{"formula": "CrFeTeO6", "sg": "Cmmm", "xc": "r2SCAN", "crystal density [g/cm^3]": 5.80, "energy above the convex hull of competing phases [meV per atom]": 2, "cohesive energy Ec [eV/atom]": 4.70}
{"formula": "ScBi5O9", "sg": "Cm", "xc": "r2SCAN+rVV10", "crystal density [g/cm^3]": 8.59, "energy above the convex hull of competing phases [meV per atom]": 140, "cohesive energy Ec [eV/atom]": 4.47}
{"formula": "CdCu2SiTeS3", "sg": "Cm", "xc": "r2SCAN", "crystal density [g/cm^3]": 4.83, "energy above the convex hull of competing phases [meV per atom]": 58, "cohesive energy Ec [eV/atom]": 3.58}
{"formula": "NbCu2Ba2F12", "sg": "P-1", "xc": "r2SCAN+U", "crystal density [g/cm^3]": 5.03, "energy above the convex hull of competing phases [meV per atom]": 95}
{"formula": "elemental silicon", "expt.": "density 2.3 g/cm³ (bulk), cohesive energy 4.63 eV per atom (0 K)", "xc": "r2SCAN+rVV10", "crystal density [g/cm^3]": 2.32, "energy above the convex hull of competing phases [meV per atom]": 0, "cohesive energy Ec [eV/atom]": 4.82}
{"formula": "Y3Sr2Ba4Sb3O18", "sg": "P1", "xc": "r2SCAN", "crystal density [g/cm^3]": 6.19, "energy above the convex hull of competing phases [meV per atom]": 12, "cohesive energy Ec [eV/atom]": 5.70}
{"formula": "RhCa", "sg": "Pm-3m", "xc": "r2SCAN", "crystal density [g/cm^3]": 6.09, "energy above the convex hull of competing phases [meV per atom]": 134, "cohesive energy Ec [eV/atom]": 4.03, "density of states at the Fermi level [per eV per atom]": 0.53}
{"formula": "Ti3Ir3Al2", "sg": "R3m", "xc": "r2SCAN", "crystal density [g/cm^3]": 11.03, "energy above the convex hull of competing phases [meV per atom]": 19, "cohesive energy Ec [eV/atom]": 6.29}
{"formula": "BaGd2O4", "sg": "Pnma", "xc": "r2SCAN", "crystal density [g/cm^3]": 7.57, "energy above the convex hull of competing phases [meV per atom]": -32, "cohesive energy Ec [eV/atom]": 6.54}
{"formula": "iron titanium trioxide", "sg": "P-1", "expt.": "FeTiO3 (ilmenite, R-3): density 4.5 g/cm³", "xc": "r2SCAN+U", "crystal density [g/cm^3]": 4.74, "energy above the convex hull of competing phases [meV per atom]": -15}
{"formula": "Ti2NbSi", "sg": "P42/n", "xc": "r2SCAN", "crystal density [g/cm^3]": 5.46, "energy above the convex hull of competing phases [meV per atom]": 25, "cohesive energy Ec [eV/atom]": 5.63, "density of states at the Fermi level [per eV per atom]": 0.79}
{"formula": "FeNi8", "sg": "P-31m", "xc": "r2SCAN", "crystal density [g/cm^3]": 9.11, "energy above the convex hull of competing phases [meV per atom]": 17, "cohesive energy Ec [eV/atom]": 4.70, "density of states at the Fermi level [per eV per atom]": 0.92}
{"formula": "CoPS", "sg": "Pbca", "expt.": "CoPS (pyrite-type derivative): density 5.08 g/cm³ (298 K, tetragonal, X-ray density)", "xc": "r2SCAN", "crystal density [g/cm^3]": 5.08, "energy above the convex hull of competing phases [meV per atom]": -90, "cohesive energy Ec [eV/atom]": 4.28}
{"formula": "Ta2Ti3B6", "sg": "Cmmm", "xc": "r2SCAN", "crystal density [g/cm^3]": 8.41, "energy above the convex hull of competing phases [meV per atom]": 11, "cohesive energy Ec [eV/atom]": 7.03, "density of states at the Fermi level [per eV per atom]": 0.30}
{"formula": "MgCo4Te4O12Br2", "sg": "C2/c", "xc": "r2SCAN+U+rVV10", "crystal density [g/cm^3]": 5.23, "energy above the convex hull of competing phases [meV per atom]": -5}
{"formula": "RuLuGe", "sg": "P-62m", "xc": "r2SCAN", "crystal density [g/cm^3]": 11.09, "energy above the convex hull of competing phases [meV per atom]": -52, "cohesive energy Ec [eV/atom]": 5.61, "density of states at the Fermi level [per eV per atom]": 0.27}
{"formula": "cadmium orthoborate", "sg": "Pnnm", "xc": "r2SCAN", "crystal density [g/cm^3]": 5.83, "energy above the convex hull of competing phases [meV per atom]": -11, "cohesive energy Ec [eV/atom]": 4.89}
{"formula": "Rb2As3", "sg": "Fmmm", "xc": "r2SCAN", "crystal density [g/cm^3]": 3.67, "energy above the convex hull of competing phases [meV per atom]": -26, "cohesive energy Ec [eV/atom]": 2.57}
{"formula": "Cu3BaS3", "sg": "Pm-3n", "xc": "r2SCAN+rVV10", "crystal density [g/cm^3]": 5.28, "energy above the convex hull of competing phases [meV per atom]": -20, "cohesive energy Ec [eV/atom]": 4.32, "density of states at the Fermi level [per eV per atom]": 0.29}
{"formula": "Cu4O3", "sg": "I41/amd", "expt.": "density 6.04 g/cm³ (paramelaconite, tetragonal)", "xc": "r2SCAN", "crystal density [g/cm^3]": 6.06, "energy above the convex hull of competing phases [meV per atom]": 13, "cohesive energy Ec [eV/atom]": 4.09}
{"formula": "Bi2CuTi4", "sg": "I4/mcm", "xc": "r2SCAN", "crystal density [g/cm^3]": 8.02, "energy above the convex hull of competing phases [meV per atom]": -12, "cohesive energy Ec [eV/atom]": 4.12, "density of states at the Fermi level [per eV per atom]": 0.45}
{"formula": "Cu6LuO8", "sg": "Fm-3m", "xc": "r2SCAN+U", "crystal density [g/cm^3]": 5.81, "energy above the convex hull of competing phases [meV per atom]": 60}
{"formula": "Ir2Si3", "sg": "R-3c", "xc": "r2SCAN", "crystal density [g/cm^3]": 9.40, "energy above the convex hull of competing phases [meV per atom]": 252, "cohesive energy Ec [eV/atom]": 6.08, "density of states at the Fermi level [per eV per atom]": 0.53}
{"formula": "Ga4Ti5", "sg": "P63/mcm", "xc": "PBEsol", "crystal density [g/cm^3]": 6.16, "energy above the convex hull of competing phases [meV per atom]": 10, "density of states at the Fermi level [per eV per atom]": 1.17}
{"formula": "okayamalite (Ca2SiB2O7)", "xc": "r2SCAN", "crystal density [g/cm^3]": 3.31, "energy above the convex hull of competing phases [meV per atom]": -1, "cohesive energy Ec [eV/atom]": 6.50}
{"formula": "GaTa5B2", "sg": "I4/mcm", "xc": "r2SCAN", "crystal density [g/cm^3]": 14.50, "energy above the convex hull of competing phases [meV per atom]": 19, "cohesive energy Ec [eV/atom]": 7.45, "density of states at the Fermi level [per eV per atom]": 0.41}
{"formula": "Nb2HfH4", "sg": "I41/a", "xc": "PBEsol", "crystal density [g/cm^3]": 9.31, "energy above the convex hull of competing phases [meV per atom]": 52, "density of states at the Fermi level [per eV per atom]": 0.43}
{"formula": "Nb5Se8", "sg": "C2/m", "xc": "r2SCAN+rVV10", "crystal density [g/cm^3]": 6.72, "energy above the convex hull of competing phases [meV per atom]": 36, "cohesive energy Ec [eV/atom]": 5.26, "density of states at the Fermi level [per eV per atom]": 0.28}
{"formula": "CdBa2As2", "sg": "Cmc21", "xc": "r2SCAN+rVV10", "crystal density [g/cm^3]": 5.53, "energy above the convex hull of competing phases [meV per atom]": -60, "cohesive energy Ec [eV/atom]": 3.54}
{"formula": "AlGaTm", "sg": "P-62m", "case": "non-spin-polarized", "xc": "r2SCAN", "crystal density [g/cm^3]": 7.48, "density of states at the Fermi level [per eV per atom]": 0.495}
{"formula": "Sc2SiTe", "sg": "R-3m", "xc": "r2SCAN", "crystal density [g/cm^3]": 4.40, "energy above the convex hull of competing phases [meV per atom]": 45, "cohesive energy Ec [eV/atom]": 4.81, "density of states at the Fermi level [per eV per atom]": 0.15}
{"formula": "ZrSb12O20", "sg": "I23", "xc": "r2SCAN", "crystal density [g/cm^3]": 6.16, "energy above the convex hull of competing phases [meV per atom]": 126, "cohesive energy Ec [eV/atom]": 4.31}